Calculated properties

[DFT (r2SCAN)] cubic Mo3Al intermetallic (Pm-3n, #223), Cr3Si-type phase, under pure shear stress on (001) along [110]: distance between the Mo-Al neighbours that the load stretches most (at 38.5% shear strain) = 3.234 Å